Simulation summary

the Ruddlesden-Popper phase Ba4Ti3O10 ((001) film, 0% biaxial strain, Fmm2) was studied in LDA (remark: not checked against measurements), where its strain-induced energy change ΔE from the zero-stress state equals 0.0 meV per formula unit and its average in-plane stress σ_avg (> 0 for tension) equals 0.0 GPa.